B3 Ba1 Mo3 (No. 223) by DFT-r2SCAN => calculated density 6.65 g/cc, signed distance to the hull of all other phases (positive above) 804 meV per atom, atomization energy per atom 5.00 eV per atom, DOS at EF 0.85 per eV per atom
B2 Mo1 P4 (No. 160) by DFT-r2SCAN => calculated density 4.21 g/cc, signed distance to the hull of all other phases (positive above) 41 meV per atom, atomization energy per atom 4.98 eV per atom
Ca4 O6 Pd1 (No. 167) by DFT-r2SCAN => calculated density 4.33 g/cc, signed distance to the hull of all other phases (positive above) -2 meV per atom, atomization energy per atom 5.22 eV per atom
Hf1 I6 K2 (No. 147) by rev-vdW-DF2 => calculated density 4.57 g/cc
Ga2 Pd1 (No. 225) by DFT-r2SCAN => calculated density 7.87 g/cc, atomization energy per atom 3.70 eV per atom, DOS at EF 0.351 per eV per atom
Bi1 Cs3 Te4 (No. 1) by r2SCAN+rVV10 => calculated density 5.16 g/cc, signed distance to the hull of all other phases (positive above) 83 meV per atom, atomization energy per atom 2.70 eV per atom
Ir1 Li2 Mg1 (No. 225) by DFT-r2SCAN => calculated density 6.94 g/cc, atomization energy per atom 3.07 eV per atom, DOS at EF 0.38 per eV per atom
spinel CdAl₂S₄ by DFT-r2SCAN => calculated density 3.58 g/cc, signed distance to the hull of all other phases (positive above) 22 meV per atom, atomization energy per atom 4.01 eV per atom [experiment: density 3.65 g/cm³ (spinel, high-pressure phase, made at 4.5 GPa and 400 C, X-ray density)]
Ag1 S6 Ta1 Ti2 (No. 148) by r2SCAN+rVV10 => calculated density 4.97 g/cc, signed distance to the hull of all other phases (positive above) 29 meV per atom, atomization energy per atom 5.23 eV per atom, DOS at EF 0.47 per eV per atom
As4 Au1 Cs1 O6 (No. 191) by vdW-DF3-opt2 => calculated density 5.30 g/cc, signed distance to the hull of all other phases (positive above) 61 meV per atom
Zr2Co (I4/mcm) by DFT-r2SCAN => calculated density 7.25 g/cc, DOS at EF 0.88 per eV per atom
Cs2 Hg4 Pb1 Pd3 (No. 166), treated as non-magnetic by DFT-r2SCAN => calculated density 8.97 g/cc, atomization energy per atom 2.11 eV per atom, DOS at EF 0.55 per eV per atom
Bi1 Pa3 (No. 139) by r2SCAN+rVV10 => calculated density 15.02 g/cc, atomization energy per atom 5.86 eV per atom, DOS at EF 1.45 per eV per atom
H1 La2 Pt2 (No. 38) by r2SCAN+rVV10 => calculated density 10.97 g/cc, signed distance to the hull of all other phases (positive above) 53 meV per atom, atomization energy per atom 5.63 eV per atom, DOS at EF 0.39 per eV per atom
Ge1 Ni1 Rh2 (No. 225) by DFT-r2SCAN => calculated density 10.81 g/cc, signed distance to the hull of all other phases (positive above) 35 meV per atom, atomization energy per atom 5.17 eV per atom, DOS at EF 1.15 per eV per atom
SrGa4 (I4/mmm) by DFT-PBE => calculated density 5.58 g/cc, signed distance to the hull of all other phases (positive above) -49 meV per atom, atomization energy per atom 2.84 eV per atom, DOS at EF 0.24 per eV per atom
chalcopyrite AgInTe₂ by DFT-r2SCAN => calculated density 5.82 g/cc, signed distance to the hull of all other phases (positive above) -37 meV per atom, atomization energy per atom 2.83 eV per atom [experiment: density 6.08 g/cm³ (chalcopyrite), cohesive energy 2.68 eV per atom (heat of atomization)]
Cu4 S9 Sc2 Zn4 (No. 156) by DFT-r2SCAN => calculated density 4.25 g/cc, signed distance to the hull of all other phases (positive above) 32 meV per atom, atomization energy per atom 4.00 eV per atom, DOS at EF 0.07 per eV per atom
TaNi2 (I4/mmm) by DFT-PBE => calculated density 12.45 g/cc, signed distance to the hull of all other phases (positive above) -3 meV per atom, atomization energy per atom 6.23 eV per atom, DOS at EF 0.44 per eV per atom
Tm2Si2O7 (C2/m) by DFT-r2SCAN => calculated density 6.09 g/cc, signed distance to the hull of all other phases (positive above) -26 meV per atom [experiment: density 5.82 g/cm³ (type C (monoclinic), powder, 293 K, pycnometer)]
Heusler Ni2MnGe (Fm-3m) by DFT-PBE => calculated density 8.31 g/cc, signed distance to the hull of all other phases (positive above) 34 meV per atom, atomization energy per atom 4.49 eV per atom, DOS at EF 0.66 per eV per atom
Pd1 Po1 Y1 (No. 216) by r2SCAN+rVV10 => calculated density 8.72 g/cc, signed distance to the hull of all other phases (positive above) 292 meV per atom, atomization energy per atom 4.60 eV per atom, DOS at EF 0.75 per eV per atom
SnRu6Mo12Se24 (P-1) by r2SCAN+rVV10 => calculated density 6.90 g/cc, signed distance to the hull of all other phases (positive above) 46 meV per atom, atomization energy per atom 4.80 eV per atom, DOS at EF 0.27 per eV per atom
Al7 Cu16 Sm6 (No. 160) by DFT-r2SCAN => calculated density 7.36 g/cc, signed distance to the hull of all other phases (positive above) 55 meV per atom, DOS at EF 0.50 per eV per atom